Simulation summary

According to r2SCAN+rVV10, Bi2 Ca1 Mg1 in P4/nmm, tetragonal has a magnetic moment of 0.00 μB per atom.
At the r²SCAN level, Cu2 Ir1 in P-3m1, trigonal shows a magnetic moment of 0.00 μB per atom.
At the optB88-vdW level, Ta2Cr3Si in P63/mmc shows a magnetic moment of 0.00 μB per atom.
At the BEEF-vdW level, Nb4 O5 in P4_2/nmc, tetragonal shows a magnetic moment of 0.00 μB per atom.
At the r2SCAN+rVV10 level, Ca1 Mg4 Zn2 in Cmmm, orthorhombic shows a magnetic moment of 0.00 μB per atom.
According to optB86b-vdW, S1 Sb2 in P-3m1, trigonal has a magnetic moment of 0.00 μB per atom.
According to r²SCAN, Co2 Ir1 Sc5 in I4/mcm, tetragonal has a magnetic moment of 0.00 μB per atom.
According to r²SCAN, Y16Rh15As in Fm-3m has a magnetic moment of 0.00 μB per atom.
At the r2SCAN+rVV10 level, As1 O4 P1 in Pnma, orthorhombic shows a magnetic moment of 0.00 μB per atom.
At the HSE06 level, Cd1 Mg1 P4 Sn2 in I-4, tetragonal shows a magnetic moment of 0.00 μB per atom.
According to r²SCAN, As1 Be15 Ge16 P32 in P-4, tetragonal has a magnetic moment of 0.00 μB per atom.
According to r2SCAN+U, Hf2 Mg1 Mn1 O6 in R3, rhombohedral has a magnetic moment of 0.00 μB per atom.
At the r²SCAN level, Ag16Hg8CoSi7O32 in P1 shows a magnetic moment of 0.00 μB per atom.
According to r2SCAN+rVV10, Ba2 Mg7 in R-3m, rhombohedral has a magnetic moment of 0.00 μB per atom.
At the r2SCAN+rVV10 level, F1 Nb1 O4 Zr1 in P222_1, orthorhombic shows a magnetic moment of 0.00 μB per atom.
According to r2SCANh, monoclinic Ga2S3 has a magnetic moment of 0.00 μB per atom.
At the r2SCAN+U level, Bi2 Mg1 Mn1 O6 in R3, rhombohedral shows a magnetic moment of 0.00 μB per atom.
At the r²SCAN level, Ga3 La2 Rh4 in Cmce, orthorhombic shows a magnetic moment of 0.00 μB per atom.
At the r2SCAN+rVV10 level, Y3Zr2Sb3 in P63/mcm shows a magnetic moment of 0.00 μB per atom.
At the r2SCAN+rVV10 level, K6PtSb2 in R-3m shows a magnetic moment of 0.00 μB per atom.
According to r²SCAN, Sc3ZrN3 in I-43m has a magnetic moment of 0.00 μB per atom.
At the r²SCAN level, Ca4ReN4 in P-1 shows a magnetic moment of 0.00 μB per atom.
At the r²SCAN level, Cu3 La2 Pd4 in C2/m, monoclinic shows a magnetic moment of 0.00 μB per atom.
According to r²SCAN, Mo3 N4 Ta3 in P4mm, tetragonal has a magnetic moment of 0.00 μB per atom.